First-principles data

tetragonal scheelite bismuth vanadate [I4_1/a, tetragonal] was studied in revPBE, where its electronic part of the relative permittivity (ε_el) equals 6.85. half-Heusler LaPdBi was studied in PBEsol, where its polycrystalline shear modulus G equals 36.4 GPa, its Young's modulus (isotropic average) equals 94.9 GPa, its orientation-averaged Poisson's ratio equals 0.303, its second-order elastic constant C11 equals 142 GPa, its second-order elastic constant C12 equals 49.6 GPa and its second-order elastic constant C13 equals 49.6 GPa. In the lab, it shows a Young's modulus of 83 GPa (half-Heusler, polycrystal, PEM). fluorite-type lead fluoride was studied in LDA, where its top Γ-point phonon frequency ν_max with the long-range dipole-dipole (LO-TO) correction equals 333 cm-1 and its longitudinal optical phonon frequency at the Γ point equals 333 cm-1. Experiment gives PbF2 (Fm-3m) a zone-centre LO phonon of 337.5 cm⁻¹ (fluorite, F1u mode, infrared). Within vdW-DF-cx, ilmenite nickel titanate [R-3, rhombohedral] is found to have a cell length a of 5.018 angstrom and a c of 13.589 angstrom. Measurements on it find a = 5.031, c = 13.788 Å (ilmenite, 298 K).